DFT results

bare Cu(111) versus amorphous SiO2 with 4.1 OH per nm², initial uptake of bis(cyclopentadienyl)cobalt after the inhibitor acetic acid (100 Pa; a layer with a one-molecule gap in each cell wherever it stays), precursor at 10 Pa
functional: transition-state theory on rev-vdW-DF2//r²SCAN+rVV10 (no better than guessing on published processes)
remark: this method missed its lab check on sticking probabilities; first steps on ideal surfaces, not a film's selectivity; one patch of a glass that a learned potential made; the slab has a lower form; this approach missed its lab check on selectivity; uptake on Cu(111) is rough
log10 uptake rate on Cu(111) minus log10 uptake rate on SiO2 at 150 °C: -3.7